Computed values

[B3LYP-D3(BJ)] SiHF2[N(CH3)2] at 450 °C: saddle-point energy on oxide = 0.30 eV, surface reaction energy on oxide = -0.64 eV
[DFT-r2SCAN] Ac2SbTe in P4/mmm: mean atomic volume = 38.5 Å^3/atom